DFT results

Task: estimate the PBEsol result for Cd₅HgS₆ [P3m1] (strained +1.12% in shear between [0001] and [112̄0]).
Answer: me* 0.09 m₀

Task: estimate the rev-vdW-DF2 result for Sn6O5Se [Amm2].
Answer: me* 0.40 m₀

Task: estimate the LDA (VWN) result for BaAlSiH [P3m1] (+1% biaxial strain in the (0001) plane).
Answer: me* 0.27 m₀

Q: What does PBE+D3(BJ) give for WMoS₃Se [P3m1] (uniaxially strained by -3% along [11̄00]) (remark: doubtful)?
A: The me* is 0.63 m₀.

Q: What does PBE give for SnO₂ [I4/m] (+1.6% uniaxial deformation along [001], cell otherwise fixed)?
A: The me* is 0.29 m₀.
Experiment gives unstrained SnO2 (P42/mnm) an electron mass of 0.3 m_e (density-of-states).

Task: estimate the BLYP result for cubic perovskite RbPbBr₃.
Answer: me* 0.22 m₀

Q: What does PBEsol+D3(BJ) give for CsCu2Br3 [Cmcm]?
A: The me* is 0.31 m₀.

Task: estimate the PBEsol result for Pb₂O₃ [P2₁/c] (uniaxially strained by +3.6% along [100]).
Answer: me* 1.36 m₀

Task: estimate the PBE result for Sr₂HfSnO₆ [I4/m].
Answer: me* 0.39 m₀

Q: What does PBEsol give for MgZn₄O₅ [I4̄m2] ((110)-plane biaxial strain: +3%, cell clamped out of plane)?
A: The me* is 0.17 m₀.

Task: estimate the PBEsol result for Ge3Si3N8 [Pm] (+2.25% biaxial strain in the (001) plane).
Answer: me* 0.36 m₀

Q: What does PBE give for In₂GaAl₃As₆ [Cm] (-1% isotropic strain within the (010) plane)?
A: The me* is 0.05 m₀.

Q: What does r2SCAN give for In₃AlN₄ [Pm] (+0.75% isotropic strain within the (100) plane)?
A: The me* is 0.10 m₀.

Task: estimate the PBEsol result for Tl₂CsScF₆ [I4/m] (at 4 GPa).
Answer: me* 0.48 m₀

Task: estimate the r2SCAN result for Ba₃HfTi₂O₉ [Amm2] (uniaxially strained by -2.4% along [001]).
Answer: me* 1.68 m₀

Q: What does PW91+U give for cubic BaTiO₃ (uniaxially strained by +0.5% along [110])?
A: The me* is 0.67 m₀.
Measurements on BaTiO3 (P4mm) find an electron mass of 6.5 m_e (n-type).

Task: estimate the r2SCAN+D3(BJ) result for H2Se [P42nm].
Answer: me* 0.30 m₀

Task: estimate the PBE+D3(BJ) result for Mg₃Zn₅O₈ [P3m1] (+1% isotropic strain within the (112̄0) plane).
Answer: me* 0.26 m₀

Task: estimate the PBE result for NaLaHf₂O₆ [Cmmm].
Answer: me* 0.93 m₀

Task: estimate the PBE result for InAl2P3 [Cmc21] (-0.75% biaxial strain in the (001) plane) (remark: doubtful).
Answer: me* 0.34 m₀

Task: estimate the revPBE result for AuAsSSe [R3m] (at 3 GPa).
Answer: me* 0.21 m₀

Q: What does r2SCAN give for Mg₄AlNbO₈ [I4̄]?
A: The me* is 5.14 m₀.

Q: What does r2SCAN give for Zr₃TiO₈ [I4̄2m]?
A: The me* is 2.74 m₀.

Task: estimate the PBE result for W₂MoO₉ [Cmmm] (uniaxially strained by -1.5% along [001]) (remark: doubtful).
Answer: me* 0.23 m₀